formula; system; theory; remark; result
non-crystalline In-Zn oxide of metal composition In:Zn = 1:3; "Zn atom (bonded to 4 O; 3.40 Å from the defect) at an O vacancy with one H 2.2 Å away (charge -1; as H on metal; the missing O was bonded to 1 In and 3 Zn; the metals nearest to the vacant site are Zn at 1.6 Å, In at 1.9 Å, Zn at 2.1 Å, Zn at 2.2 Å and Zn at 3.2 Å)"; DFT-r2SCAN; "not checked against measurements; a learned potential made the glass; the structure isn't a minimum in HSE06; it may ionize in a larger cell; metals trap two of the electrons, and in HSE06 such forms are almost never as stable as charge +1; without the cell's charged background, about 0.2 eV higher per unit of positive charge; with the core hole its sign may differ"; "initial-state ΔBE(Zn 1s) vs. the Zn mean in the defect-free film -0.55 eV; Zn 1s BE shift (initial state only, same atom, defective minus pristine) 0.01 eV"
bare W(110); band of the symmetric W-C stretch of C bonded to O and three W (one mode per cell) at the reacting site after the step Mo(CO)6 → Mo(CO)5* + CO*, 1.1 nm² cell; DFT-PBEsol; "such values missed their lab check in r2SCAN+rVV10; the product may have lower forms"; ω_harm 559 1/cm